Calculated properties

Crystal & Case & Method & Remark & Result \\
\hline
reaction HCOOH* → HCO* + OH* on Ru(0001) precovered with 1.3 hfac per nm² & 1.59 nm² cell, hfac: hexafluoroacetylacetonate & RPBE//rev-vdW-DF2 & any barrier to entering the layer is left out & E_a,app (from the gas-phase reactant) 0.42 eV \\
gaseous GaMe2I & name: iododimethylgallium & binary-encounter-Bethe (BEB) theory on G0W0 levels//ωB97X-D3(BJ) & not checked against measurements & ionization rate constant K_iz for Maxwellian electrons at T_e = 2 eV 6.7e-16 m³/s; ionization rate constant K_iz for Maxwellian electrons at T_e = 3 eV 4.8e-15 m³/s; ionization rate constant K_iz for Maxwellian electrons at T_e = 5 eV 2.7e-14 m³/s; ionization rate constant K_iz for Maxwellian electrons at T_e = 10 eV 1.2e-13 m³/s \\
a-InGaZnO₄ & Ga atom (bonded to 4 O; 2.90 Å from the defect) at an O vacancy with one H 2.7 Å away (charge -1; as H on metal; the missing O was bonded to 1 In and 2 Zn; the metals nearest to the vacant site are Zn at 1.2 Å, Zn at 1.8 Å, In at 2.3 Å, Ga at 2.9 Å and Ga at 2.9 Å) & r2SCAN & not checked against measurements; a learned potential made the glass; metals trap two of the electrons, and in HSE06 such forms are almost never as stable as charge +1; without the cell's charged background, about 0.2 eV higher per unit of positive charge; with the core hole its sign may differ & initial-state Ga 1s core-level binding energy shift relative to the Ga average in the defect-free film 0.10 eV; change in the atom's initial-state Ga 1s binding energy on introducing the defect -0.03 eV \\
H/Si(100)-(2×1) with one H at each end of every dimer & reaction Si-H* + TaCl5 → Si-Cl* + TaHCl4 (ligand's swap with surface hydrogen), computational cell spanning 1.18 nm^2 & r2SCAN+rVV10 & not checked against measurements & E(pre-reaction complex) − E(surface) − E(gas-phase reactant) -0.77 eV; E_rxn (non-interacting reactants to non-interacting products) 0.37 eV; reaction energy from isolated reactants to adsorbed products (before desorption) -0.07 eV; energy required to desorb the gaseous product 0.44 eV \\
monoclinic HfO₂ (P21/c) alloyed with Sc and V at 9.38% and 9.38% of the metal sites, respectively & cell and ions relaxed to zero stress, single Hf₂₆Sc₃V₃O₆₄ SQS cell & r2SCAN+rVV10 & - & effective number of nearest neighbors of O 3.1; average bond length of O 2.073 Å \\
one Mo atom on free-standing monolayer 1T-SnS2 with one S vacancy in the upper face & at the transition state for passing through & r2SCAN+rVV10 & - & deformation energy of the sheet 1.84 eV \\
reaction Ti(N(CH3)2)4* → Ti(CH3NCH2)(N(CH3)2)3* + H* on Si-terminated C54-TiSi2(111) precovered with 7.7 CH3 per nm² & periodic surface cell of 1.82 square nanometres & optB88-vdW//rev-vdW-DF2 & the same calculation in rev-vdW-DF2 missed its lab check on clean surfaces' barriers; the surface itself rearranges; it binds differently on the clean surface & TS energy shift, covered minus clean surface, gas-referenced 1.65 eV \\
reaction Mo(N(CH3)2)4* → Mo(CH3NCH2)(N(CH3)2)3* + H* on Si-terminated tetragonal MoSi2(112) precovered with 4.8 H per nm² & periodic surface cell of 1.65 square nanometres & harmonic transition-state theory on RPBE//rev-vdW-DF2 & the surface itself rearranges; may be too fast, as any rise to the separated fragments isn't counted & base-10 logarithm of the forward reaction rate constant in s⁻¹ at 200 °C 3.0; base-10 logarithm of the forward reaction rate constant in s⁻¹ at 300 °C 4.8; base-10 logarithm of the forward reaction rate constant in s⁻¹ at 400 °C 6.1 \\
hydroxylated α-Al₂O₃ (0001) with a bridging OH density of 15.3 nm⁻² & reaction O-Ta(NtBu)(NEt2)2* + H2O → O-Ta(NtBu)(NEt2)(OH)* + HNEt2 (co-reactant's ligand exchange; following O-H* + Ta(NtBu)(NEt2)3 → O-Ta(NtBu)(NEt2)2* + HNEt2; the grafted Ta is bonded to one O and two OH of the surface), computational cell spanning 1.37 nm^2 & HSE06-D3(BJ)//r2SCAN+rVV10 & not checked against measurements & E_rxn (non-interacting reactants to non-interacting products) -0.32 eV; reaction energy at the best site found, after byproduct desorption and relative to the separated reactants -0.81 eV; reaction energy from isolated reactants to adsorbed products (before desorption) -0.02 eV \\
an intermediate of the gas-phase ligand exchange Pt(CH3)3Cp + AlCl3 → Pt(CH3)3Cl + AlCpCl2 & singlet, with both the old and the new bonds & PW6B95-D3(BJ)//ωB97X-D3(BJ) & not checked against measurements & relative enthalpy at 298 K (vs. separated reactants) -93.5 kJ mol⁻¹ \\
CH₃CH(CH₃)CH₃(ads) → CH₃CH(CH₂)CH₃(ads) + H(ads) on RuAl(110) with mixed Al/Ru termination & - & r2SCAN+rVV10//rev-vdW-DF2 & not checked against measurements; the slab's lower magnetic state isn't used & ΔE_rxn (species adsorbed separately) -0.40 eV \\
association complex formed by Ni(CH₂CHCH₂)₂ and Ga(CH₃)₃ in the gas phase before they exchange ligands to yield Ni(CH₂CHCH₂)(CH₃) and Ga(CH₂CHCH₂)(CH₃)₂ & spin multiplicity 1 & r2SCAN-D4//ωB97X-D3(BJ) & not checked against measurements & relative enthalpy at 298 K (vs. separated reactants) -28.1 kJ mol⁻¹ \\
V_N defect in the interface region of Al₂SiO₅ on GaN(0001) & 4.1 Å into the GaN from interface 1, the Ga face, (0001), of GaN against Al2SiO5, total charge +2, reaction: H in the N vacancy → the vacancy + H on a nearby anion & r2SCAN + harmonic transition-state theory & one path at one site in one model; only H's modes are counted; no tunnelling; not checked against measurements & H/D KIE for the forward step at 125 °C 1.2; H/D KIE for the forward step at 400 °C 1.3; reverse H/D kinetic isotope effect at 125 °C 4.0; reverse H/D kinetic isotope effect at 400 °C 2.4 \\
zincblende BN & vanadium-on-boron substitution, charge +1, spin 1/2, about D2d symmetry, nucleus: B with 4 N at 1.54 to 1.57 Å, 2.62 Å from the atom with the most spin, mean of 4 alike & HSE06 & in a test radical the isotropic part was over 25% off the all-electron value & ¹¹B isotropic HFCC -0.07 MHz; axial part b of the boron-11 hyperfine tensor (where A∥ = a + 2b) 1.30 MHz \\
hydroxylated α-cristobalite SiO₂(101) (single silanols, 4.9 OH/nm²) & band of the bend of OH bonded to Si (mixed with the Si-O stretch of OH bonded to Si; motion of the slab's own bonds; the 2nd highest in wavenumber of 3 such; one mode per cell) at the reacting site after the step Ge-O-H* + HfCl4 → Ge-O-HfCl3* + HCl (earlier: GeCl4 binds at O-H and loses Cl as HCl, then H2O replaces the grafted group's Cl with OH, releasing HCl (three times)), slab model with a cell area of 1.6 nm² & PBEsol & such values missed their lab check in r2SCAN+rVV10; the product may have lower forms & vibrational frequency in the harmonic approximation 955 cm⁻¹ \\
(110) surface of tungsten carrying 3.5 Br per nm² on the terrace & etch step *WBr4 + *Br → WBr5(g) (the W is an adatom, and takes Br from the terrace), in-plane supercell area: 1.13 nm2 & rev-vdW-DF2//r2SCAN+rVV10 & not checked against measurements; other bonds change too; the open-shell product is less sure & reaction energy to the separated products 6.74 eV; energy change on desorption of the gaseous product 5.93 eV \\